At the r²SCAN level, NaBa₃N in P6₃/mmc, #194 shows an a of 8.519 Å and a lattice parameter c of 6.940 Å. Measurements on it find a = 8.441, c = 6.982 Å (hexagonal antiperovskite).